Calculated properties

chalcopyrite MgSnAs<sub>2</sub> | HSE06 | bulk modulus in HSE06 53 GPa | shear modulus in HSE06 25 GPa | Young's modulus in HSE06 66 GPa
Ba<sub>3</sub>SrRu<sub>2</sub>O<sub>9</sub> (010) surface (C2/c, #15) | r2SCAN+rVV10 | surface energy 1.08 J/m2
CuInTe<sub>2</sub> (I-42d, #122), ISPIN = 1 | r2SCAN+rVV10 | energy of formation -0.33 eV/atom; vs measured: CuInTe2 (I-42d): formation enthalpy -107.1 kJ/mol
TiNbSbO<sub>6</sub> (P-1, #2) | HSE06 | calculated least direct gap 3.44 eV | calculated band gap with spin-orbit coupling 3.44 eV
BaZn<sub>2</sub>O<sub>3</sub> (Immm, #71) | an optimally tuned hybrid (PBE-based) | tuned share of exact exchange at short range 24.6 % | spread of the Wannier function that it's tuned on 1.47 Å²
orthorhombic BaSiO<sub>3</sub> | HSE06 | energy of formation -3.09 eV/atom; vs measured: formation enthalpy -1623.6 kJ/mol (298 K)
Ta<sub>8</sub>Ru (I4/mmm, #139) | r2SCAN+rVV10 | bulk modulus 221 GPa
Lu8Y7BiO24 (P-3m1) | r2SCAN0 | density 7.41 g/cm³ | energy above competing phases 96 meV/atom
ZrSi<sub>2</sub>O<sub>6</sub> (C2/c, #15), interstitial magnesium atom (Mg<sub>i</sub>) | the study of a defect (r2SCAN, against HSE06's band edges, with one trapped carrier's self-interaction removed) | defect's formation energy in mid-gap, under the growth that favours it -0.70 eV | interstitial's formation energy in mid-gap, from its element -2.45 eV
Ag<sub>2</sub>MgGeS<sub>4</sub> (101) surface (I-4, #82) | r2SCAN | surface energy 0.46 J/m2
Cr<sub>4</sub>Sn<sub>3</sub>Ge(PO<sub>4</sub>)<sub>8</sub> (Cm, #8) | r2SCAN+U | shear modulus 39 GPa | Young's modulus 91 GPa
La<sub>3</sub>NiPt (P2<sub>1</sub>/m, #11) | r2SCAN | density 8.22 g/cm³ | energy above competing phases 35 meV/atom | cohesive energy 5.05 eV/atom | states at Fermi level 0.76 per eV per atom
Hf<sub>3</sub>Ta<sub>2</sub>Al<sub>3</sub> (P6<sub>3</sub>/mcm, #193), ISPIN = 1 | r2SCAN | volume 18.8 Å³/atom
Y<sub>2</sub>Pd<sub>5</sub>Zn<sub>5</sub> (021) surface (Pmmm, #47) | r2SCAN | surface energy 1.40 J/m2
Rb8Ta6O19 (R-3), (01-12) surface | r2SCAN | surface energy 0.24 J/m2
calcite-type TiBO<sub>3</sub>, neutral missing oxygen atom (v<sub>O</sub>) | r2SCAN | change of the net moment by a vacancy 0.00 μB